Within r2SCAN, Mg2CdZnSe4 in Cm is found to have a shortest center-to-vertex distance in the Zn coordination polyhedron of 2.471 Å and a maximum first-shell bond length around zinc of 2.514 Å.

Cu2ZnCdV2O8 in C2/m (+4.5% biaxial strain in the (001) plane, other dimensions held) was studied in r2SCAN, where its shortest center-to-vertex distance in the Zn coordination polyhedron equals 2.174 Å and its maximum first-shell bond length around zinc equals 2.220 Å.